Crystal, Space group, Functional, Remark, Enthalpy of mixing ΔH_mix from the Pm-3m end members NaSn3 and NaBi3 [meV/atom]
Na2SnBi5, No. 139, WC, doubtful: the cell and its end members may not have kept one structure, 1.050